Computed values

Calculations on near-interface V_Si in a SiO₂/Si₀.₅Ge₀.₅(001) stack (Si₀.₅Ge₀.₅ strained to Si) (4.9 Å into the Si0.5Ge0.5 from interface 1, at a site bonded to 2 Ge + 2 Si) with TASK (remark: one site in one model; one charge is only metastable; a nearby site is lower; a lower state of another sort isn't counted; a broken-symmetry spin state; the same calculation in HSE06 missed its lab check) yield a Fermi level position above the Si₀.₅Ge₀.₅ VBM where the stable charge state changes between +1 and 0 of -0.54 eV.

Calculations on one P atom captured by the O monovacancy in ruthenium oxide (RuO₂) in P4₂/mnm (P next to 3 O, host Ru displaced off the lattice sites, including the vacancy's formation, P taken from PH3 with release of H2, removed O referred to the pure element) with r2SCAN+rVV10 on rescaled r2SCAN geometries (remark: not checked against measurements; run without spin, though r2SCAN would give the crystal moments) yield a dissolution energy neglecting zero-point vibrations of 1.76 eV and a solution energy including r2SCAN zero-point energy of 1.63 eV.

Calculations on the etch step (*CH2)(*O)2SiF + H(g) → (*CH2)(*O)SiHF + *O• (H• breaking the Si-O back bond, from the Si side; CH2 in place of one of the site's O neighbours) on α-cristobalite SiO2(101) with 4.9 single silanols per nm² (1.63 nm² cell) with r2SCAN+rVV10 yield a pre-reaction highest occupied energy level of the slab with respect to vacuum of -8.18 eV, a pre-reaction lowest unoccupied energy level of the slab with respect to vacuum of -1.49 eV and a change in outward dipole moment per cell from the initial surface to the adsorbed products of 0.01 e Å.

Calculations on Si-Si bond cleavage in SiF₃-SiH₂OH (a cluster model of silicon) by F⁻ in aqueous solution (3 further explicit waters, etchant at 1 mol/L, an alternative to the lowest path found, associative path) with ωB97M-V/C-PCM//B3LYP-D4 (remark: this method missed its lab check) yield a Gibbs free energy barrier at 25 °C (largest rise from the reactants or any preceding minimum) of 82.8 kJ mol⁻¹.

Calculations on F on O's site next to Y on Zr's site in ZrSiO4 in I41/amd (in its lowest form at each charge) with HSE06 (remark: not checked against measurements) yield a lowest eigenvalue of the elastic dipole tensor in charge state 0 (positive for lattice expansion) of 9.6 eV, an intermediate eigenvalue of the elastic dipole tensor in charge state 0 (positive for lattice expansion) of 11.3 eV and a largest eigenvalue of the defect force-dipole tensor at charge 0 (positive when the defect expands the lattice) of 14.9 eV.

With r²SCAN, we obtain for an O atom (bonded to 1 In, 1 Ga and 1 Zn at 1.87 to 2.09 Å) in non-crystalline In–Ga–Zn oxide with [In]:[Ga]:[Zn] = 3:2:1 (defect-free, quenched sample 6) (remark: such values missed their lab check; a learned potential made the glass) a ¹⁷O quadrupolar coupling constant C_Q of 6.15 MHz and an EFG tensor asymmetry of 0.18.

Calculations on bulk GaP (F-43m) in which S substitutes for 6.25% of the P (N_S = 1.5×10²¹ cm⁻³) (periodic array of neutral dopants, at the undoped r2SCAN lattice, no spin-orbit coupling) with r²SCAN (remark: the same calculation in HSE06 missed its lab check; the sampled k-points may miss some valleys) yield an optical effective mass m*_opt of the dopant-free host with as many extra electrons and a uniform neutralizing background of 0.401 m_e and a bare plasma frequency ωp of the dopant-free host with equally many electrons in jellium of 2.30 eV.

Calculations on an ordered monolayer of the phosphonic acid C6H7O3P (R-PO(OH)2 → RPO3* + H2, R = phenyl) on bare Au(111) surface (3.43 molecules per nm², 1 per cell) with optB88-vdW on rev-vdW-DF2 geometries (remark: not checked against measurements; noisy by about 0.05 eV; without the herringbone reconstruction) yield a work function of the unfunctionalized surface of 5.49 eV.

Calculations on the elementary step Ta(CH₃)₃Cl₂* → Ta(CH₂)(CH₃)₂Cl₂* + H* on the H-precovered (13.8 per nm²) Si-terminated TaSi₂(101̄2) surface (1.53 nm² cell) with rev-vdW-DF2 (remark: the surface itself rearranges) yield a length of the breaking C-H bond in the transition state of 1.46 Å, a ν_imag of the transition state (magnitude, slab frozen) of 981 cm^-1, a q_ads(TS), net Bader charge of -0.61 e and a ZPE correction to the forward barrier of -0.14 eV.

Calculations on the band of the antisymmetric C-H stretch of CH3 bonded to In (4 modes per cell) at the reacting site after the step O-H* + InMe3 → O-InMe2* + CH4 on (1̄11) facet of monoclinic HfO₂ hydroxylated to 2.3 terminal and 2.3 bridging OH sites per nm² (1.3 nm² cell) with r2SCAN+rVV10 (remark: such values missed their lab check in r2SCAN+rVV10; noisy force constants; the product may have lower forms) yield a harmonic frequency ω of the band's lowest-frequency mode of 3087 cm^-1, a harmonic wavenumber of the highest mode in the band of 3130 cm^-1, a harmonic vibrational frequency for an electric field normal to the surface of 3100 cm^-1 and a harmonic frequency for in-plane polarization of 3115 cm^-1.

Calculations on a C atom (in C11H10Co2O5; bonded to O and Co, and to 3 Mo of the surface; one of 4 alike) of the adsorbed product of the step CCTBA → CO* + C11H10Co2O5* (CCTBA dissociates at its Co-C bond) on clean Mo(110) surface (coverage 0.89 per nm²) with RPBE ΔSCF on r2SCAN+rVV10 geometries (remark: its lab check passed, but had no case like this; the product may have lower forms) yield a C 1s binding energy (referenced to the Fermi level, calibrated to one measured line) of 284.69 eV.

Calculations on Cu_Zn–Al_Zn in wurtzite zinc monoxide (charge +1, spin 1/2, about Cs symmetry, nucleus: O with 1 Al at 1.77 Å, 2 Zn at 2.01 to 2.02 Å and 1 Cu at 2.18 Å, 2.18 Å from the atom with the most spin) with HSE06 yield a ¹⁷O isotropic hyperfine coupling constant of 0.50 MHz, an anisotropic part b of the ¹⁷O hyperfine interaction (A∥ = a_iso + 2b) of -1.48 MHz, a ¹⁷O NQCC of 0.96 MHz, an asymmetry parameter of the electric-field-gradient (EFG) tensor of 0.31, a site spin magnetisation (Voronoi-cell integration) of 0.004 electrons and a p-orbital spin population in the atom's PAW sphere of 0.004 electrons.